First-principles data

DFT-PBEsol run on monolayer NbOBr2 in the NbOI2 structure, ε_biaxial = +4%, homogeneous +P to −P switching, clamped cell (remark: not checked against measurements) finished: switching barrier = 149.41 meV per 8-atom cell
DFT-r2SCAN run on monolayer NbOCl2 in the NbOI2 structure, ε_biaxial = +1%, homogeneous +P to −P switching, clamped cell (remark: not checked against measurements) finished: switching barrier = 59.52 meV per 8-atom cell